DFT-r2SCAN gives MgGaSi (Pnma) an interband contribution to ε_2 at 3 eV of 26 and an interband contribution to ε_2 at 5 eV of 4.9. DFT-r2SCAN gives Ba2Pt6InAl (R-3m) an electronic density of states at the Fermi level N(E_F) of 0.19 per eV per atom. DFT-r2SCAN gives cubic magnesium hexafluorostannate (MgSnF6) (No. 225) a nearest-neighbour bond length d(Sn–F) of 1.96 Å and a nearest-neighbour bond length d(Mg–F) of 1.97 Å. DFT-r2SCAN predicts that orthorhombic Mn6CoIr (No. 38) has a Co magnetic moment of 1.63 Bohr magnetons and an Ir magnetic moment of 0.34 Bohr magnetons. r2SCAN+U gives trigonal Mg2MnF6 (No. 162) an average volume of magnesium atoms by Bader partitioning of 4.4 Å³, an average volume of manganese atoms by Bader partitioning of 10.2 Å³ and an average volume of fluorine atoms by Bader partitioning of 14.1 Å³. r2SCAN+rVV10 gives orthorhombic BaRuSb2 (No. 63) an interband contribution to ε_2 at 3 eV of 5.9 and an interband contribution to ε_2 at 5 eV of 8.8. DFT-r2SCAN predicts that tetragonal La2YRh4Ge3 (No. 115) has a ħω_p (intraband, unscreened) of 3.22 eV, a lowest principal unscreened plasma frequency of 3.01 eV, a lowest plasmon energy of 14.32 eV, a solar-weighted absorptance of an optically thick sample of 49 %, a VLT (10 nm film) of 23 % and a hyperbolic spectral bandwidth Δ(ħω) of 0.00 eV. DFT-r2SCAN predicts that orthorhombic Y3CuAg (No. 63) has a copper electric field gradient (V_zz) of -0.35 ×10²¹ V/m², an EFG asymmetry parameter η at the Cu site of 0.16, a magnitude of the Cu quadrupole coupling constant of 1.86 MHz, a highest NQR transition frequency for Cu of 0.933 MHz, a silver electric field gradient (V_zz) of -0.37 ×10²¹ V/m² and an EFG asymmetry parameter η at the Ag site of 0.15. DFT-r2SCAN predicts that tetragonal Y4TlIn3 (No. 123) has a resistivity–mean free path product along the worst axis of 26.6 ×10⁻¹⁶ Ω m². DFT-r2SCAN gives orthorhombic La3Ag2Ga3 (No. 63) an absorption cross section per particle volume (C_abs/V) for a small sphere immersed in water, 400 to 700 nm of 21 μm²/μm³ and an absorption cross section per particle volume (C_abs/V) for a small sphere immersed in water, 700 to 1350 nm of 6.0 μm²/μm³. DFT-r2SCAN predicts that YAuZn4 (P-6m2) has a DOS(E_F) (with SOC) of 0.33 per eV per atom. r2SCAN+rVV10 predicts that tetragonal Cs3ZnBr5 (No. 140) has an average volume of cesium atoms by Bader partitioning of 38.6 Å³, an average volume of zinc atoms by Bader partitioning of 13.5 Å³ and an average volume of bromine atoms by Bader partitioning of 41.9 Å³.